HgIn2S4 thiospinel | strained cells' stresses (r2SCAN+rVV10) | longitudinal elastic stiffness given to AMSET 105 GPa
Nb2Pd3Se8 (#55) | strained cells' stresses (r2SCAN) | longitudinal elastic stiffness given to AMSET 48 GPa
CdInPS (#160) | strained cells' stresses (r2SCAN) | longitudinal elastic stiffness given to AMSET 98 GPa
ordered ZnTe0.5S0.5 (#8) | strained cells' stresses (r2SCAN) | longitudinal elastic stiffness given to AMSET 101 GPa
RuSi2 (Cmce) | strained cells' stresses (r2SCAN) | longitudinal elastic stiffness given to AMSET 365 GPa
MgGaO(BO3) (Pnma) | strained cells' stresses (r2SCAN) | longitudinal elastic stiffness given to AMSET 273 GPa
Hg2BeTe3 (#36) | strained cells' stresses (r2SCAN+rVV10) | longitudinal elastic stiffness given to AMSET 75 GPa
Zn3BeTe4 (#215), temperature: 900, carriers: electrons, doping: 19 | strained cells' stresses (r2SCAN+rVV10) | longitudinal elastic stiffness given to AMSET 92 GPa